Computed values

At the LAK ΔSCF on r²SCAN geometries level, an O atom (neighbours Ga at 1.86 Å (which has 4 O), Ga at 1.86 Å (4 O), Ga at 1.88 Å (4 O)) in low-density a-InGaZnO$_4$ model with ρ = 5.24 g·cm⁻³ (defect-free, quenched sample 7) (remark: not checked against measurements; a learned potential made the glass) shows a ΔBE(O 1s) relative to the O mean in the defect-free film of 0.84 eV.
According to r²SCAN ΔSCF, an O atom (bonded to 2 Ta at 1.81 to 2.03 Å with an angle of 132°; 3.7 Å into the amorphous Ta2O5 from the electrode's outer plane) in a stack of amorphous Ta$_2$O$_5$ capacitor with TiN(001) electrodes and 5.2 excess O atoms per nm² (remark: atoms' shifts narrowly missed their lab check; one small model of the interface; the shift's zero is unsure by a few tenths of an eV) has an oxygen 1s binding energy minus its average over the amorphous Ta$_2$O$_5$ region 3 to 5.5 Å away from the metal of -0.49 eV.
At the r²SCAN ΔSCF level, an O atom (neighbours Ga at 1.95 Å (which has 5 O), Zn at 1.99 Å (4 O), In at 2.13 Å (6 O); 3.48 Å from the defect) at an O vacancy (charge 0; the missing O was bonded to 1 In and 2 Ga; nearest metals In at 1.4 Å, Ga at 2.0 Å, Ga at 2.5 Å, Zn at 3.5 Å and Ga at 3.5 Å) in amorphous In-Ga-Zn oxide (In:Ga:Zn = 2:3:1) (remark: not checked against measurements; a learned potential made the glass) shows a ΔBE(O 1s) relative to the O mean in the defect-free film of -0.15 eV.
At the HSE06 ΔSCF on r²SCAN geometries level, an O atom (of a hydroxyl; neighbours Zn at 2.03 Å (which has 4 O), Zn at 2.04 Å (4 O), Zn at 2.09 Å (4 O); H at 1.003 Å; 1.0 Å from the defect) at interstitial H (charge +1; as a hydroxyl; nearest metals Zn at 2.3 Å, Zn at 2.4 Å, Zn at 2.4 Å, Zn at 2.6 Å and Zn at 2.6 Å) in amorphous In-Zn oxide (In:Zn = 1:3) (remark: a learned potential made the glass; without the cell's charged background, about 0.2 eV higher per unit of positive charge) shows a ΔBE(O 1s) relative to the O mean in the defect-free film of 1.40 eV.